{"compound": "Ni1 Po2", "space_group": "P3̄m1, #164", "method": "r2SCAN+rVV10", "absorption cross section per unit volume of a small sphere in water from 400 to 700 nm [μm²/μm³]": 20, "absorption cross section per unit volume of a small sphere in water from 700 to 1350 nm [μm²/μm³]": 4.0}
{"compound": "Ba2H3Cl", "space_group": "P-3m1", "method": "r2SCAN", "in-plane (ab) hole effective mass [mₑ]": 0.33, "m*h,∥c [mₑ]": 37}